Calculations on Li2Cd2Ag (space group P4/m, #83) (1 + 1 superlattice) with GGA-PBEsol yield an energy of formation of -0.22 eV per atom.
Calculations on NiZn3 (space group I4/mmm, #139) with GGA-PBEsol yield an energy of formation of -0.18 eV per atom.
Calculations on Cr3Co (space group Pm-3n, #223) with MACE-MPA-0 (machine-learned potential) yield an energy of formation of 0.07 eV per atom.
Calculations on Ti4GeC2P (space group P-6m2) with PET-OMat-S (machine-learned potential) yield an energy of formation of -0.94 eV per atom.